DFT results

Crystal	Space group	Functional	ΔH_f [eV per atom]	measured
Ba2HgTaO6	R-3	r2SCAN+rVV10	-2.5	-
Ba₆Mn₅O₁₅	R32	r2SCAN+U	-2.6	-
SrLaC₄	Imma	r²SCAN	-0.2	-
K2MgFe(CN)6	P21/c	r²SCAN	-0.4	-
ordered Mg₀.₇₅Hg₀.₂₅Te	P-4m2	r2SCAN+rVV10	-0.8	-
SrAl4	I4/mmm	r²SCAN	-0.3	-
NaLaAlSbO₆	R3	r²SCAN	-2.7	-
Y4Rh3	R-3m	GGA-PBEsol	-0.7	-
LiIn2PTe2	I-4m2	r2SCAN+rVV10	-0.6	-
ZnV₄Se₈	F-43m	r²SCAN	-0.9	-
ZnGaON	P3m1	r²SCAN	-1.2	-
Mg₆Pd₃Sn	P4/mmm	GGA-PBEsol	-0.4	-
RuB₄ (ruthenium tetraboride)	P4₂/nmc	HSE	-0.1	-
Ba₂TcSi₇O₁₈	P312	r2SCANh	-3.0	-
ilmenite-type nickel(II) titanate	-	r²SCAN	-2.5	formation enthalpy -287.35 kcal/mol (298 K)
Pt₃S	I4/mmm	r2SCAN+rVV10	0.0	-